{"compound": "NiV2Te2O10", "space_group": "P-1", "method": "r²SCAN, with HSE06's ε∞", "max. Gamma-point phonon frequency (incl. LO/TO splitting) [cm^-1]": 934}
{"compound": "orthorhombic YSbTe", "space_group": "Pnma, no. 62", "method": "r²SCANh", "ΔHf [eV atom⁻¹]": -1.30}
{"compound": "tetragonal BeZnSn₂As₄", "space_group": "I4̄2m, no. 121", "method": "r²SCAN+rVV10", "volume [Å^3/atom]": 23.4}
{"compound": "orthorhombic Ca₃Cr₂O₇", "space_group": "Cmc2₁, no. 36", "method": "r²SCAN+U", "theoretical density [g/cc]": 4.13, "formation energy with respect to competing phases [meV per atom]": 34}
{"compound": "Lu2MoO6", "space_group": "C2/c", "method": "HSE06", "ΔHf [eV atom⁻¹]": -2.96}
{"compound": "rhombohedral GdHIF", "space_group": "R3̄m, no. 166", "method": "r²SCAN", "magnetic moment per atom [μB/atom]": 0.00}
{"compound": "monoclinic K₂MoO₄", "space_group": "C2/m, no. 12", "method": "r²SCAN", "magnetic moment per atom [μB/atom]": 0.00}
{"compound": "L12 MnPd₃", "space_group": "Pm3̄m, no. 221", "method": "r²SCAN", "remark": "the magnetic order is undecided", "magnetic moment per atom [μB/atom]": 0.00}